formula, space group, theory, remark, enthalpy of formation [eV/atom]
cubic NaPb₂ReO₆ (sodium lead rhenium oxide), "Fm3̄m, no. 225", DFT-PBEsol, -, -1.43
trigonal MgB₂F₈, "P3̄m1, no. 164", SevenNet-0+D3(BJ) (machine-learned potential), -, -3.03
Cr2SeTe, Amm2, MACE-MPA-0 (machine-learned potential), -, -0.15
CsCl-type IrZr, -, revPBE, -, -0.80
tetragonal Bi₃TiAl₂O₉ (bismuth titanium aluminum oxide), "P4/mmm, no. 123", vdW-DF-C09, -, -2.32
orthorhombic MgMn₂V₂O₈ (magnesium manganese vanadium oxide), "Amm2, no. 38", PBE+U, -, -2.39
InGa2AlSb4, R3m, DFT-r2SCAN, -, -0.22
tetragonal Cs₂CuAlI₆ (cesium copper aluminum iodide), "P4/mmm, no. 123", DFT-PBE, -, -0.93
TlSe-type TlInS2, I4/mcm, DFT-PBEsol, -, -0.52
TaGeSi, Cm, PW91, doubtful: it includes the strain energy of another functional's geometry, -0.22
In3GaS4, P3m1, PBE+D3(BJ), -, -0.60
tetragonal Li₂TaNbSe₆ (lithium tantalum niobium selenide), "P4/m, no. 83", PET-OMat-S (machine-learned potential), -, -0.63